Computed values

Sr₂Ca₂Si₃GeN₄ (No. 6); PET-OMat-S (machine-learned potential) (remark: doubtful: the cell and its end members may not have kept one structure); SrCaGe₂N₂–SrCaSi₂N₂ mixing energy (P21/m endmembers as reference) 23.77 meV atom⁻¹